{"formula": "V3Al", "sg": "Fm-3m", "case": "(110) surface, 8.5 Å film", "xc": "PBEsol", "calculated band gap [eV]": 0.0, "observed": "bulk V3Al (phase not stated): band gap 0 eV (a metal, no gap)"}